{"formula": "bilayer of H-MoSeTe (Se-Mo-Te from the bottom) on H-MoSeTe (Te-Mo-Se from the bottom) in AbA BcB stacking", "case": "sites lettered from the bottom, anions in capitals", "xc": "HSE06-D3(BJ) on r²SCAN+rVV10 geometries", "remark": "not checked against measurements", "potential step (top vacuum minus bottom vacuum) [mV]": -65.6}
{"formula": "wurtzite GaN", "sg": "P63mc", "case": "Mg on Ga's site next to Mn on Ga's site, charge +1, spin 1, about Cs symmetry, nucleus: Ga with 4 N at 1.92 to 2.03 Å, 3.2 Å from the atom with the most spin, mean of 2 alike", "xc": "HSE06 hybrid DFT", "remark": "the isotropic part lacks core polarization", "principal value of A(⁶⁹Ga) closest to zero [MHz]": 24.3, "intermediate-magnitude principal value of the ⁶⁹Ga hyperfine tensor [MHz]": 24.6, "largest-magnitude principal value of the ⁶⁹Ga hyperfine tensor [MHz]": 29.9}
{"formula": "monoclinic HfO2", "case": "N_{O}-In_{Hf} pair, charge -1, spin 1/2, on the O site with 3 Hf at a mean 2.08 Å, about C1 symmetry, nucleus: O with 4 Hf at 2.14 to 2.26 Å, 2.99 Å from the atom with the most spin", "xc": "HSE06 hybrid DFT", "remark": "this charge is never the stable one; the sign means little, as η is near 1", "¹⁷O quadrupolar coupling constant CQ [MHz]": -0.70, "EFG asymmetry parameter η": 0.90}
{"formula": "amorphous Ga-Zn mixed oxide with a molar Ga-to-Zn ratio of 1:5", "case": "O atom (neighbours Zn at 1.96 Å (which has 4 O), Zn at 1.99 Å (3 O), Zn at 2.06 Å (4 O), Zn at 2.10 Å (5 O); 2.49 Å from the defect) at an O vacancy (charge 0; the missing O was bonded to 1 Ga and 2 Zn; nearest metals Zn at 1.6 Å, Zn at 1.6 Å, Ga at 1.6 Å, Zn at 3.2 Å and Zn at 3.4 Å)", "xc": "r²SCAN with half a core hole", "remark": "such values missed their lab check; a learned potential made the glass", "O K-edge onset energy relative to that of the same atom in the defect-free cell [eV]": -0.52, "ΔE_centroid (O K-edge XAS, relative to the same atom without the defect) [eV]": -0.26}
{"formula": "rutile SnO2", "case": "Ag_{Sn} center, net spin 2 μB at charge -1 and 1 μB at charge -2", "xc": "HISS", "generalised configuration coordinate offset ΔQ between the -1 and -2 charge states [amu^½ Å]": 1.54, "largest single-atom relaxation between charge states -1 and -2 [Å]": 0.19}
{"formula": "AlN", "case": "Mn_{Al} center, net spin 4 μB at charge 0 and 5 μB at charge -1", "xc": "HISS", "generalised configuration coordinate offset ΔQ between the 0 and -1 charge states [amu^½ Å]": 1.19, "largest single-atom relaxation between charge states 0 and -1 [Å]": 0.20}
{"formula": "bare a-Al2O3 surface", "case": "one impact of a neutral 25 eV Ar atom, incident along the normal, on a line that passes 0.83 Å from O 1.5 Å below the top and 1.21 Å from Al 1.9 Å below the top, slab at 0 K, at the moment of the greatest force on the projectile", "xc": "r2SCAN meta-GGA", "remark": "not checked against measurements; one trajectory, not a mean; a learned potential made the glass", "PE vs. resting slab + distant projectile [eV]": 8.65}
{"formula": "α-cristobalite SiO2(101) with a single-silanol density of 4.9 nm⁻²", "case": "band of the symmetric Si-N stretch of N bonded to two C and Si (mixed with the symmetric N-C stretch of CH3 bonded to N; one mode per cell) at the reacting site after the step O-SiMe3* + SiH(NMe2)3 → O-SiH(NMe2)2* + SiMe3(NMe2) (earlier: SiMe3(NMe2) binds at O-H and loses NMe2 as HNMe2), 1.6 nm² cell", "xc": "rev-vdW-DF2", "remark": "not checked against measurements; the product may have lower forms", "per-cell infrared absorption intensity for light polarized normal to the surface [km/mol]": 0.6}
{"formula": "the aqueous cleavage of the Si-H bond of SiH(SiH3)F-H (a cluster model of silicon) by HF2⁻", "case": "3 further explicit waters, etchant at 1 mol/L, associative path", "xc": "PBE0-D3(BJ)/SMD//B3LYP-D4", "remark": "this method missed its lab check", "free energy of activation ΔG_act (25 °C, max. rise from reactants or any prior minimum) [kJ/mol]": 51.7, "log10 of the Eyring rate constant per bond (s⁻¹) at 25 °C and 1 M etchant": 3.7}
{"formula": "gaseous dichloro(methyl)aluminium (AlMeCl2)", "case": "Al atom (bonded to C and 2 Cl), isolated molecule", "xc": "all-electron r²SCAN ΔSCF on r²SCAN+rVV10 geometries", "remark": "its lab check passed, but lacked some of these elements", "XPS chemical shift of Al 2p3/2 vs. Al bonded to 3 Cl in AlCl3(g) [eV]": -1.07}
{"formula": "gas-phase proton-transfer reaction TaClF4 + HCl → TaCl2F3 + HF", "xc": "transition-state theory with Eckart tunneling on PW6B95-D3(BJ)//ωB97X-D3(BJ)", "remark": "the same calculation in ωB97M-V missed its lab check on rates", "log10 of the high-pressure-limit rate constant (cm³ molecule⁻¹ s⁻¹) at 100 °C": -17.0, "log10 of the high-pressure-limit rate constant (cm³ molecule⁻¹ s⁻¹) at 200 °C": -16.2, "log10 of the high-pressure-limit rate constant (cm³ molecule⁻¹ s⁻¹) at 300 °C": -15.7, "log10 of the high-pressure-limit rate constant (cm³ molecule⁻¹ s⁻¹) at 400 °C": -15.3}
{"formula": "NiSi", "sg": "Pnma", "case": "randomly placed Mg atoms on Si sites, 12.0 per 100 lattice sites, or 24% of the Si sites", "xc": "r²SCAN on PBEsol geometries", "remark": "a cell changed shape, which a film might not allow", "rough proportion of the projected density of states (PDOS) at the Fermi energy due to nickel [%]": 85, "rough proportion of the projected density of states (PDOS) at the Fermi energy due to silicon [%]": 13, "rough proportion of the projected density of states (PDOS) at the Fermi energy due to magnesium [%]": 2}